DFT results

At the PBEsol level, Ni6NbZr [#25] shows an incompressibility of 212 GPa.